Computed values

At the r2SCAN+rVV10 level, cesium iron sulfide (Cs₇Fe₄S₈) in Cc shows a net spin moment of 0.37 μB/atom. According to r2SCAN+U, strontium cobalt hafnium oxide (Sr₂CoHfO₆) in P4/mmm has a net spin moment of 0.30 μB/atom. At the r²SCAN level, HfMo2Fe9 in R-3m shows a net spin moment of 1.74 μB/atom. According to r²SCAN, silver nickel vanadium sulfide (Ag₂NiVS₄) in P4̄2m has a net spin moment of 0.00 μB/atom.